First-principles data

At the RPBE level, the Σ3 (112)[1-10] symmetric tilt grain boundary in bcc Mo (remark: the same calculation in r2SCAN missed its lab check) shows an excess energy of the grain boundary per unit area of 0.539 J m⁻². At the DFT (PBEsol) level, the asymmetric (2 $\bar{1}$ 2)/(1 3 $\bar{4}$) GB (θ = 103°) in RhSi with the MnP structure (remark: not checked against measurements) shows an excess energy of the grain boundary per unit area of 1.17 J m⁻². At the DFT (PBEsol) level, the (0 1 $\bar{1}$)/($\bar{5}$ 8 $\bar{3}$) asymmetric tilt grain boundary with a 38.2° misorientation about [111] in fcc Ir (remark: not checked against measurements) shows an excess energy of the grain boundary per unit area of 1.99 J m⁻². According to r2SCAN meta-GGA, the Σ11 (113)[1-10] symmetric tilt grain boundary in bcc Fe (remark: this method missed its lab check; r2SCAN probably overstates its magnetism) has an excess energy of the grain boundary per unit area of 1.365 J m⁻² and a grain boundary excess volume per unit area of 0.31 Å. According to DFT (PBEsol), the Σ53 (950)[001] symmetric tilt grain boundary in bcc W (remark: the same calculation in r2SCAN missed its lab check) has an excess energy of the grain boundary per unit area of 2.772 J m⁻². At the DFT (PBEsol) level, the θ-CuAl$_{2}$ grain boundary (asymmetric, 32°, planes ($\bar{3}$ $\bar{2}$ 3)/($\bar{1}$ $\bar{3}$ 8)) (remark: not checked against measurements; sensitive to the k-points) shows an excess energy of the grain boundary per unit area of 0.48 J m⁻². According to RPBE, the Σ21 (4-21)[11-2] symmetric tilt grain boundary in L12 Al3Sc (remark: not checked against measurements) has an excess energy of the grain boundary per unit area of 0.888 J m⁻². At the DFT (PBEsol) level, the Σ3 (110) twist grain boundary in CsCl-type RuAl (remark: not checked against measurements) shows an excess energy of the grain boundary per unit area of 0.672 J m⁻². At the DFT (PBEsol) level, the Σ9 (771)/(-5-57)[1-10] asymmetric tilt grain boundary in fcc Cu (remark: the same calculation in r2SCAN missed its lab check; a lower structure may exist; may depend on the cell's size) shows an excess energy of the grain boundary per unit area of 0.855 J m⁻². At the RPBE level, the Σ19 (331)[1$\bar{1}$0] symmetric tilt grain boundary in CsCl-type NiAl (remark: not checked against measurements; a lower structure may exist) shows an excess energy of the grain boundary per unit area of 1.130 J m⁻². According to RPBE, the Σ5 (001) twist grain boundary in bcc Nb (remark: the same calculation in r2SCAN missed its lab check) has an excess energy of the grain boundary per unit area of 1.259 J m⁻². According to r2SCAN meta-GGA, the Σ3 (11$\bar{1}$)/($\bar{1}$$\bar{1}$5)[1$\bar{1}$0] asymmetric tilt GB in B1-TiN (remark: not checked against measurements; a lower structure may exist) has an excess energy of the grain boundary per unit area of 2.471 J m⁻² and a grain boundary excess volume per unit area of 0.64 Å.